DFT (PBE) run on ZrTiO4 (zirconium titanate) (P2_1, monoclinic), (001) face, 15.4 Å film finished: electron affinity χ = 1.62 eV
DFT (LDA) run on GeSb2Te4 (R3m), sheet, 2 layers finished: cleaving energy = 0.43 J m-2
DFT (r2SCAN) run on Nb3AlCN3 (Pmm2) finished: atomic volume = 10.4 Å^3/atom
DFT (PBE) run on Li2SnN2 (P-3m1, trigonal), point defect Vac_Li^{0}, 45-atom cell, from the pure elements (remark: doubtful: it includes the strain energy of another functional's geometry) finished: formation enthalpy = 2.27 eV
DFT (PBE) run on NbMo (Cmmm, orthorhombic), (010) face, 13.8 Å film finished: surface energy γ = 2.46 J m-2
PBE0@PBE run on antifluorite rubidium selenide, (110) face, 23.0 Å film finished: electron affinity χ = 1.33 eV
SevenNet-0 (machine-learned potential) run on Ti9WGe6 (Amm2, orthorhombic), point defect Sb_Ge (site 2 of 4), 1 in 12 finished: substitution energy E_sub = 0.78 eV
DFT (PBE) run on ScGa2AlO6 (R3), Mg substituting for Ga (site 2 of 2), 1 in 8 finished: theoretical largest Eg near the Fermi energy = 3.736 eV, theoretical energy separation between the highest filled and lowest empty states = 0.000 eV